Simulation summary

* InCu2GaO4 [P-3m1]: PBEsol (remark: without LO-TO splitting) highest zone-center phonon frequency 724 cm⁻¹